First-principles data

Task: estimate the DFT (r2SCAN) result for HfZr₂PtAuNiAl₃ (Imm2).
Answer: formation energy from the elements -0.84 eV/atom